First-principles data

According to PBE0-D4//rev-vdW-DF2, solid Rh(C8H13O3)3 (C8H13O3 has SMILES CC([O-])=CC(=O)OC(C)(C)C) (molecular crystal, space group P21/c, 4 formula units per primitive cell, hypothetical packing copied from the Fe analogue) (remark: the same calculation in rev-vdW-DF2 missed its lab check on differences between like compounds) has a static-lattice sublimation energy of 135.5 kJ mol⁻¹, a ΔH_sub(298 K) estimated as ΔE_static − 2RT of 130.5 kJ mol⁻¹ and a change in D4 dispersion energy on sublimation (static, gas minus crystal) of 171.8 kJ mol⁻¹. At the r2SCAN+rVV10//rev-vdW-DF2 level, the sublimation 1/2 La2(C5H4Me)4(OiPr)2(s) → LaC15H21O(g) (molecular crystal, space group P21/c, 2 formula units per primitive cell, hypothetical packing copied from the Y analogue) (remark: the same calculation in rev-vdW-DF2 missed its lab check on differences between like compounds) shows a static-lattice sublimation energy of 201.0 kJ mol⁻¹ and a ΔH_sub(298 K) estimated as ΔE_static − 2RT of 196.0 kJ mol⁻¹. At the rev-vdW-DF2 level, solid Fe(C8H18N3)2(tmeda) (C8H18N3 has SMILES CC(C)(C)N=N[N-]C(C)(C)C) (molecular crystal, space group C2/c, 2 formula units per primitive cell) (remark: this method missed its lab check on differences between like compounds; this functional's sublimation energies depend on the pseudopotentials) shows a static-lattice sublimation energy of 140.9 kJ mol⁻¹, a ΔH_sub(298 K) estimated as ΔE_static − 2RT of 136.0 kJ mol⁻¹, a ΔE (crystal → unrelaxed gas-phase molecules) of 149.5 kJ mol⁻¹ and a molecular relaxation energy (gas-phase minimum minus isolated molecule at its crystal geometry) of -8.6 kJ mol⁻¹. At the PBE0-D4//rev-vdW-DF2 level, the sublimation Yb2(dme)2(C3HF6O)6(s) → Yb2(dme)2(C3HF6O)6(g) (C3HF6O has SMILES [O-]C(C(F)(F)F)C(F)(F)F) (molecular crystal, space group P21/c, 2 formula units per primitive cell, an ordered model of a disordered crystal) (remark: the same calculation in rev-vdW-DF2 missed its lab check on differences between like compounds) shows a static-lattice sublimation energy of 146.1 kJ mol⁻¹, a ΔH_sub(298 K) estimated as ΔE_static − 2RT of 141.2 kJ mol⁻¹ and a change in D4 dispersion energy on sublimation (static, gas minus crystal) of 151.8 kJ mol⁻¹. According to r2SCAN+rVV10//rev-vdW-DF2, solid Mn(hfac)2(H2O)2 (molecular crystal, space group C2/c, 2 formula units per primitive cell, an ordered model of a disordered crystal) (remark: the same calculation in rev-vdW-DF2 missed its lab check on differences between like compounds) has a static-lattice sublimation energy of 207.4 kJ mol⁻¹ and a ΔH_sub(298 K) estimated as ΔE_static − 2RT of 202.5 kJ mol⁻¹. According to rev-vdW-DF2, solid Y(C9H15O2)3(phen) (C9H15O2 has SMILES CC(C)C(=O)C=C([O-])C(C)C) (molecular crystal, space group P21/c, 4 formula units per primitive cell, hypothetical packing copied from the Dy analogue) (remark: this method missed its lab check on differences between like compounds; this functional's sublimation energies depend on the pseudopotentials) has a static-lattice sublimation energy of 198.4 kJ mol⁻¹, a ΔH_sub(298 K) estimated as ΔE_static − 2RT of 193.5 kJ mol⁻¹, a ΔE (crystal → unrelaxed gas-phase molecules) of 222.8 kJ mol⁻¹ and a molecular relaxation energy (gas-phase minimum minus isolated molecule at its crystal geometry) of -24.4 kJ mol⁻¹. At the r2SCAN-D4//rev-vdW-DF2 level, solid Ga(iPr-guan)2Cl (molecular crystal, space group P21/c, 4 formula units per primitive cell, hypothetical packing copied from the Al analogue) (remark: the same calculation in rev-vdW-DF2 missed its lab check on differences between like compounds) shows a static-lattice sublimation energy of 129.5 kJ mol⁻¹, a ΔH_sub(298 K) estimated as ΔE_static − 2RT of 124.6 kJ mol⁻¹ and a change in D4 dispersion energy on sublimation (static, gas minus crystal) of 85.1 kJ mol⁻¹. According to r2SCAN+rVV10//rev-vdW-DF2, the sublimation Ni3(hfac)6(s) → Ni3(hfac)6(g) (molecular crystal, space group P21/c, 4 formula units per primitive cell, an ordered model of a disordered crystal) (remark: the same calculation in rev-vdW-DF2 missed its lab check on differences between like compounds) has a static-lattice sublimation energy of 226.9 kJ mol⁻¹ and a ΔH_sub(298 K) estimated as ΔE_static − 2RT of 221.9 kJ mol⁻¹.